| Crystal | Symmetry | System | Method | Result |
|---|---|---|---|---|
| Cu3Ga3SiSe8 | P-4 | temperature: 300 | Boltzmann equation in the hybrid HSE06 | average lattice thermal conductivity at room temperature from the Boltzmann transport equation (HSE06) 5.20 W/(m K); lowest principal lattice thermal conductivity (LTC) at room temperature from an HSE06 phonon BTE calculation 4.86 W/(m K); ratio of largest to smallest principal lattice thermal conductivity at room temperature from the phonon Boltzmann equation at the HSE06 level 1.21; average phonon linewidth as a percentage of frequency at room temperature from a BTE calculation at the HSE06 level 1.75 % |
| Y2O2(O2) | C2/m | - | DFT-r2SCAN | lattice thermal conductivity along the most conductive direction at room temperature (BTE, r2SCAN) 18.71 W/(m K) |